At the PBEsol level, CCoPtY2 (P4/mmm, No. 123) shows a formation energy of -0.68 eV/atom.